Simulation summary

a single Ir adatom at an A step (with a square microfacet), with Sn in every second site of its edge, of Ir(111) by transition-state theory on PBEsol with r2SCAN+rVV10's prefactor (remark: the same calculation in r2SCAN+rVV10 missed its lab check on barriers; the adatom is metastable, as it's lower once it enters or rearranges the surface; the added element's arrangement is assumed) → Γ_edge per path for hops along the step foot at 25 °C 1.3e-08 s⁻¹, Γ_edge per path for hops along the step foot at 100 °C 0.00017 s⁻¹, Γ_edge per path for hops along the step foot at 250 °C 8.6 s⁻¹, Γ_edge per path for hops along the step foot at 400 °C 3400 s⁻¹
InGaZnO4 (P2/m), W on In's site next to a vacancy of Zn, Ga and Zn ordered in rows, charge +2, spin 1/2, on the In site with 6 O at a mean 2.19 Å, about C1 symmetry, nucleus: Zn with 4 O at 1.97 to 2.00 Å, 2.0 Å from the atom with the most spin by DFT-HSE06 (remark: not fully relaxed) → eQV_zz/h (⁶⁷Zn) 10.5 MHz, EFG asymmetry parameter η 0.58, net unpaired spin inside the atomic Voronoi polyhedron 0.000 electrons, s-orbital spin population in the atom's PAW sphere -0.004 electrons, p-projected spin magnetization within the atom's PAW sphere -0.006 electrons, d-orbital spin population in the atom's PAW sphere 0.008 electrons
monoclinic HfO2 (P21/c), Ti on Hf's site next to a vacancy of O, charge -1, spin 1/2, on the O site with 3 Hf at a mean 2.08 Å, about C1 symmetry, nucleus: Ti with 6 O at 2.04 to 2.41 Å, part of the defect and with the most spin by r2SCAN on HSE06 geometries (remark: transition-metal guests' couplings missed their lab check; the orbital term is left out, and may be large; in a test radical the isotropic part was over 25% off the all-electron value) → dipolar hyperfine constant T for ⁴⁷Ti (A∥ = a_iso + 2T) 12.4 MHz
2H-tungsten diselenide, Cl_Se defect by DFT-HSE06 (remark: a further charge may be stable; this method missed its lab check) → most positive stable charge state 1 e, lowest value of q among the stable charge states 0.00 e
amorphous SiO2 surface with OH at an areal density of 4.1 nm⁻², C atom (in C6H15O3Si; bonded to 3 H and C; one of 3 alike) of the adsorbed product of the step O-H* + Si(OEt)4 → O-Si(OEt)3* + EtOH, θ = 0.69 nm⁻² by r2SCAN ΔSCF on r2SCAN+rVV10 geometries (remark: not checked against measurements; one small patch, and a learned potential made the glass; the surface is metastable, as it has a lower form; the product may have lower forms) → core-level C 1s binding-energy shift (relative to C bonded to 3 H and C in gaseous Si(OEt)4) -0.12 eV, initial-state part of the C 1s shift (relative to C bonded to 3 H and C in gaseous Si(OEt)4) 0.46 eV, final-state (screening) part of the C 1s shift (relative to C bonded to 3 H and C in gaseous Si(OEt)4) -0.58 eV
4H-silicon carbide, Mo_i defect, μ_tot(q = +1) = 1 μB, μ_tot(q = 0) = 0 μB by DD-r2SCAN → (+1/0) thermodynamic transition level above the valence band edge 2.09 eV, donor ionization energy (+1/0) 1.42 eV
GaN(0001), with OH on three in four of the top Ga atoms and H2O on the rest, after replacing 1.0 OH per nm² by Br, 1.05 nm² cell by r2SCAN+rVV10 (remark: from a provisional projection; the polar slab has an unscreened field; the starting surface has a lower form) → initial-state average ICOHP of the back bonds to N left unbroken, for surface Ga that gains 1 added Br neighbours -5.61 eV, final-state average ICOHP of the unbroken back bonds to N of surface Ga atoms having 1 added Br neighbors -5.64 eV
formation of separated SiF2⁻ and NH3 from the weakly bound fragment complex SiF2(NH3)⁻ in the gas phase by ωB97M-V//ωB97X-D3(BJ) (remark: not checked against measurements; the ion is at best metastable; a dipole-bound anion wouldn't show in this basis) → E_diss at 0 K 0.25 eV
isolated neutral Rh–Sb diatomic system, lowest state identified, atoms colliding head-on, vs. initial relative kinetic energy by scalar-relativistic LDA (remark: not checked against measurements) → classical turning point at 1 eV 1.813 Å, classical turning point at 3 eV 1.757 Å, classical turning point at 10 eV 1.635 Å, classical turning point at 30 eV 1.458 Å, classical turning point at 100 eV 1.210 Å, classical turning point at 300 eV 0.961 Å
pristine W(110), reaction Mo(C6H6)2 → C12H11Mo* + H* (by C-H scission) at a full inhibitor layer of aniline (bound by aniline → C6H6N* + ½ H2; 2.0 per nm²), less one molecule per cell,, 1.48 nm² periodic slab model by rev-vdW-DF2//r2SCAN+rVV10 (remark: not checked against measurements; an unconfirmed saddle) → surface reaction barrier starting from the adsorbed state 0.08 eV
gas-phase dissociation MoCp2Me → MoCpMe + Cp by PBE0-D3(BJ)//ωB97X-D3(BJ) (remark: not checked against measurements) → ΔE_diss(0 K) 4.06 eV
interface between bcc W(110) and C40-type TaSi2(0001), listed bottom to top, common cell with 11:4 surface unit cells, peak strain 1.9%, successive crystals' close-packed directions rotated 11° by DFT-PBEsol (remark: the same calculation in r2SCAN missed its lab check; an idealized interface) → interfacial work of adhesion, TaSi2 overlayer on W 4.86 J m⁻²
indium gallium oxide (amorphous, 1 In per 5 Ga), O atom (bonded to 2 In and 1 Ga; 3.16 Å from the defect) at an O vacancy (charge +2; the missing O was bonded to 2 In and 2 Ga; nearest metals Ga at 2.0 Å, In at 2.4 Å, In at 3.0 Å, Ga at 3.1 Å and In at 3.3 Å) by DFT-r2SCAN (remark: such values missed their lab check; a learned potential made the glass; includes a lasting rearrangement of the glass) → ¹⁷O QCC (C_Q) 4.75 MHz, EFG asymmetry parameter η 0.81
a-Al2O3 slab with 7.2 surface OH per nm², methylsilane adsorbed, 1.11 nm² periodic slab model by transition-state theory on HSE06-D3(BJ)//r2SCAN+rVV10 (remark: not checked against measurements; includes a surface proton's move; one patch of a glass that a learned potential made; the slab has a lower form) → Arrhenius activation energy of molecular desorption at 250 °C 0.51 eV, log10 k_des (k_des in s⁻¹) for desorption of the intact molecule at 150 °C 9.6, log10 k_des (k_des in s⁻¹) for desorption of the intact molecule at 250 °C 10.8, log10 k_des (k_des in s⁻¹) for desorption of the intact molecule at 350 °C 11.5, log10 k_des (k_des in s⁻¹) for desorption of the intact molecule at 450 °C 12.1
silicon (Si), (Al_Si–Fe_i) defect complex, charge +1, spin 2, about Cs symmetry, nucleus: Si with 4 Si at 2.34 to 2.36 Å, 4.81 Å from the atom with the most spin, mean of 2 alike by r2SCAN on HSE06 geometries → net unpaired spin inside the atomic Voronoi polyhedron 0.036 electrons
reaction Ru(tmm)(CO)3* + O* → Ru(CH2C(CH)CH2)(CO)3* + OH* on Ru(10-11), tmm: trimethylenemethane by r2SCAN+rVV10//rev-vdW-DF2 (remark: this method puts whole depositions too far uphill) → ΔEr (each adsorbed species calculated separately) -0.19 eV
reaction chd* → cyclo[CH2CHCHCHCHCH]* + H* on Mo(110) precovered with 10.7 H per nm², 1.12 nm² cell, chd: 1,3-cyclohexadiene by RPBE//rev-vdW-DF2 (remark: any barrier to entering the layer is left out) → TS energy vs. gas-phase reactant -0.30 eV
Rh-on-Rh(111) thermal ALD (Rh(hfac)(CO)2 → O3), doses: 10 Pa for 2 s then 100 Pa for 10 s, with 5 s purges, hfac: hexafluoroacetylacetonate by a mean-field microkinetic model on r2SCAN+rVV10//rev-vdW-DF2 (worse than guessing on published processes) (remark: this model missed its lab check; the model has no sink for the precursor's carbon, so any that stays limits growth; no sign that the precursor is stable; the slab's lower magnetic state isn't used) → highest temperature of the ALD window, scanned from 50 to 400 °C 400 °C
Ti(CH3C(CH2)CH3)F3* dissociation to TiF3* and CH3C(CH2)CH3* on Al-terminated Al3Ti(110) by optB88-vdW//rev-vdW-DF2 (remark: this method puts whole depositions too far uphill) → ΔEr (each adsorbed species calculated separately) 0.45 eV
the reaction OH* → H* + O* on Ni-terminated δ-Ni2Si(100) (axes b < a < c) by RPBE//rev-vdW-DF2 → intrinsic activation energy of the surface step, from the adsorbed reactant 1.28 eV
SrTiO3/SrZrO3 superlattice (perovskite structure, (111) orientation), P21/c symmetry, alternating blocks of 1 and 1 cation planes, mechanically free by r2SCAN+rVV10 (remark: not checked against measurements) → mean distance between strontium and its coordinating neighbours 2.727 Å, d_min of Sr bonds 2.540 Å, effective coordination number of Sr 9.7, max. Sr displacement from ideal site 0.09 Å, mean distance between zirconium and its coordinating neighbours 2.083 Å, d_min of Zr bonds 2.082 Å
H2O adsorbed on AlN(10-10) carrying a single NH2 on every top-layer Al and a single H on every top-layer N, molecular adsorption, coverage 1.08 nm⁻² by rev-vdW-DF2//r2SCAN+rVV10 (remark: not checked against measurements) → electronic adsorption energy ΔE_ads, exothermic negative -0.49 eV
initially bare Cu(110), after adsorbing 16.7 S per nm², reaction S(g) → S(surface), 0.72 nm² cell by RPBE//r2SCAN+rVV10 (remark: r2SCAN+rVV10 missed its lab check; a rebuilt layer, which a real surface needn't reach) → mean reaction energy between zero coverage and this coverage -3.44 eV
ionizing collision of an electron with a free BiH2 molecule producing BiH + H⁺ + 2e by ωB97M-V//ωB97X-D3(BJ) (remark: not checked against measurements) → 0 K thermochemical limit for the reaction 15.62 eV
the aqueous equilibrium [MnF(H2O)5]⁺ ⇌ [MnF(OH)(H2O)4] + H⁺ by PBE0-D3(BJ)/SMD//B3LYP-D4 with no outer waters and a literature proton hydration energy (remark: the same calculation in ωB97M-V/SMD missed its lab check; the method's mean absolute error on like measurements is 4.1 log units) → acid dissociation constant (pKa) at 25 °C 14.6
gallium zinc oxide (amorphous, 1 Ga per 2 Zn), Zn atom (neighbours O at 1.95, 2.04, 2.06 and 2.08 Å; nearest metal Zn at 2.92 Å; 4.07 Å from the defect) at an O vacancy holding one H (charge 0; as H on metal; the missing O was bonded to 4 Zn; nearest metals Zn at 1.7 Å, Zn at 2.0 Å, Zn at 2.3 Å, Zn at 2.7 Å and Zn at 3.2 Å) by DFT-r2SCAN (remark: a learned potential made the glass; it may ionize in a larger cell; this form is never the stable one in HSE06) → s-orbital spin population in the atom's PAW sphere 0.002 electrons, p-projected spin density integrated over the atomic PAW sphere 0.003 electrons, d-orbital spin population in the atom's PAW sphere 0.011 electrons
the midpoint of the slip by 1/6[11-2] on (111) in a random fcc Au0.75Pt0.25 alloy, without segregation by DFT-r2SCAN (remark: not checked against measurements) → γ_GSF 121 mJ/m²
ordered Hf0.5Zr0.5O2 (P21, monoclinic), B_Hf defect, ordered alloy by r2SCAN with HSE06 band edges (remark: the carriers may be the host's own; a charge may not be stable; a further charge may be stable; this method missed its lab check) → most positive stable charge state 3 e
InH2Br⁺ → InHBr⁺ + H (gas phase) by ωB97M-V//ωB97X-D3(BJ) (remark: not checked against measurements) → E_diss at 0 K 0.48 eV
substrate-free 1L-GaS with one adsorbed K atom by r2SCAN+rVV10 (remark: a carrier spreads over the cell; not checked against measurements) → formation energy of the neutral defect relative to bulk bcc K -0.45 eV
a-MoO3 surface (4.1 OH nm⁻²) representing the native oxide of molybdenum, reaction Hf(NO3)4 → Hf(NO3)3* + NO3*, 1.46 nm² periodic slab model by r2SCAN+rVV10 (remark: not checked against measurements; one patch of a glass that a learned potential made) → reaction energy from the separated reactants to the adsorbed products 0.05 eV
monolayer GeSe in the SnS structure, at -2% strain along the armchair axis with the other axis held, in a form with the cell's two metals shifted opposite ways, on the polar form's lattice by DFT-r2SCAN (remark: not checked against measurements; the gap closes away from the polar form, so it's sensitive to the k-mesh) → energy relative to the polar phase 225.62 meV per 4-atom cell